{"formula": "single S atom inserted into amorphous Ti35Al15N50", "case": "mean of all supercells, at the rate-limiting saddle of the lowest-barrier percolating path", "xc": "r2SCAN", "remark": "a learned potential made the glass", "distance from S to the nearest host atom [Å]": 2.09, "coordination number of S": 5.3}
{"formula": "the aqueous cleavage of the B-N bond of B(NH2)(OH)-NHB(NH2)2 (a cluster model of boron nitride) by HF", "case": "3 further explicit waters, etchant at 1 mol/L, associative path", "xc": "LC-ωPBE-D3(BJ)/SMD//B3LYP-D4", "remark": "this method missed its lab check; probably overstates the barrier, as another protonated group would leave first", "Gibbs energy barrier at 25 °C (largest rise from the reactants or any minimum reached first) [kJ/mol]": 43.3, "log10 of the Eyring rate per bond in s⁻¹ (25 °C, 1 mol/L of etchant)": 5.2}
{"formula": "monoclinic HfO2", "sg": "P21/c", "case": "In on Hf's site next to Lu on Hf's site, net spin 0 μB at charge 0 and 1 μB at charge -1", "xc": "HSE06", "remark": "one charge is never the lowest (negative U); from an extrapolated curve; such values missed their lab check", "relaxation energy (charge 0, from the geometry of charge -1) [eV]": 2.81}
{"formula": "zinc-blende AlP", "case": "interstitial Zn, charge +2, defect conc. 1E20 cm-3, w/o free-carrier scattering", "xc": "HSE06 (partly with r²SCAN force constants) + T-matrix and Boltzmann transport", "remark": "the same calculation in r2SCAN missed its lab check on dopants that give free carriers; the defect's scattering is probably a little low", "lattice thermal conductivity at 300 K (free paths limited by boundaries to 20 nm) [W/(m K)]": 9.64, "lattice thermal conductivity at 300 K (free paths limited by boundaries to 100 nm) [W/(m K)]": 17.6, "lattice thermal conductivity at 300 K (free paths limited by boundaries to 1000 nm) [W/(m K)]": 28.5}
{"formula": "T-phase (P42/nmc) Hf0.5Zr0.5O2 (101) film with 6 layers of metal ions and vacuum on both sides", "case": "indexed on a 3.6 × 3.6 × 5.2 Å cell, Hf and Zr in alternate planes, with 2 H2O taken up on each face, doped with 2 Y for Hf and 1 O vacancy per 45 Å² cell, dopants in the outermost cation layer at the face with the higher vacuum level before doping", "xc": "r²SCAN+rVV10", "remark": "not checked against measurements; sensitive to the arrangement of H", "mean change on doping in the bond vectors of cation layer 1 (counted from the face with the higher vacuum level before doping) [Å]": 0.56, "mean change on doping in the bond vectors of cation layer 2 (counted from the face with the higher vacuum level before doping) [Å]": 0.25, "mean change on doping in the bond vectors of cation layer 3 (counted from the face with the higher vacuum level before doping) [Å]": 0.09, "mean change on doping in the bond vectors of cation layer 4 (counted from the face with the higher vacuum level before doping) [Å]": 0.03, "mean change on doping in the bond vectors of cation layer 5 (counted from the face with the higher vacuum level before doping) [Å]": 0.01, "mean change on doping in the bond vectors of cation layer 6 (counted from the face with the higher vacuum level before doping) [Å]": 0.00}
{"formula": "cassiterite (SnO2)", "case": "Sn-site Ga paired with Sn-site Ga, charge -1, spin 1/2, about Cs symmetry, nucleus: Sn with 6 O at 2.06 to 2.09 Å, 4.76 Å from the atom with the most spin, mean of 2 alike", "xc": "r²SCAN on HSE06 geometries", "net spin on the atom (in its Voronoi cell) [electrons]": 0.000}
{"formula": "gaseous Zr(NMe2)(OH)2", "case": "name: (dimethylamido)dihydroxozirconium", "xc": "binary-encounter-Bethe (BEB) theory on G0W0 levels//ωB97X-D3(BJ)", "remark": "not checked against measurements", "total electron-impact ionization cross section at 8 eV [Å²]": 0.527, "total electron-impact ionization cross section at 10 eV [Å²]": 1.25, "total electron-impact ionization cross section at 12 eV [Å²]": 2.11, "total electron-impact ionization cross section at 15 eV [Å²]": 4.17, "total electron-impact ionization cross section at 20 eV [Å²]": 8.04, "total electron-impact ionization cross section at 30 eV [Å²]": 13.3}
{"formula": "silicon-rich hydrogenated amorphous silicon nitride (SiN:H) with 13% H (modelled as Si52N56H16)", "case": "reaction Si-H + HBr → Si-Br + H2 of one molecule with one Si-H bond, at one 1.5 Å bond picked for a low transition state and for a low product, with the attacked Si bonded to 1 H, 2 N and 1 Si, and the leaving H to 1 Si", "xc": "PBE0-D3(BJ) on r²SCAN+rVV10 geometries", "remark": "not checked against measurements; the glass is a bond-switching model", "energy of the molecule beside the bond before it reacts (relative to the free gas and the empty glass) [eV]": -0.40}
{"formula": "solid Sn(C8H16NS2)2(C6H5)2 (C8H16NS2 has SMILES CCCCCCN(C)C(=S)[S-], C6H5 has SMILES [c-]1ccccc1)", "case": "molecular solid crystallizing in C2/c, primitive cell containing 6 formula units", "xc": "rev-vdW-DF2", "density [g/cm³]": 1.461, "lattice constant along the unique axis [Å]": 17.514}
{"formula": "amorphous In-Zn oxide (In:Zn = 1:2)", "case": "O atom (bonded to 2 In and 2 Zn at 1.97 to 2.25 Å), defect-free, quenched sample 5", "xc": "HSE06 on r²SCAN geometries", "remark": "such values missed their lab check; a learned potential made the glass", "quadrupole coupling C_Q of ¹⁷O [MHz]": 1.87}
{"formula": "β-Si3N4 (0001) with surface densities of 6.0 nm⁻² for NH2 and 6.0 nm⁻² for NH", "case": "Cl atom (in Cl5H5HfN3Si2; bonded to Si; Cl-Si 2.04 Å; one of 4 alike) of the adsorbed product of the step Hf-N-H* + Si2Cl6 → Hf-N-Si(SiCl3)Cl2* + HCl (earlier: HfCl4 binds at N-H and loses Cl as HCl, then NH3 replaces the grafted group's Cl with NH2, releasing HCl (three times); SiCl3 = trichlorosilyl), surface concentration Γ = 0.67 nm⁻²", "xc": "r²SCAN ΔSCF on r²SCAN+rVV10 geometries", "remark": "its lab check passed, but had no case like this; the product may have lower forms", "core-level Cl 2p3/2 binding energy (from the vacuum level of the adsorbate-free surface, calibrated to one measured line) [eV]": 203.37}
{"formula": "α-cristobalite SiO2(101) with a single-silanol density of 4.9 nm⁻²", "case": "band of the O-H stretch of weakly hydrogen-bonded OH bonded to Si (one mode per cell) at the reacting site after the step O-H* + Ir(MeCp)(chd) → O-Ir(chd)* + MeCpH (chd = 1,3-cyclohexadiene), supercell cross-section 1.6 nm²", "xc": "PBEsol", "remark": "the product may have lower forms", "mean length of the stretching bonds [Å]": 0.977}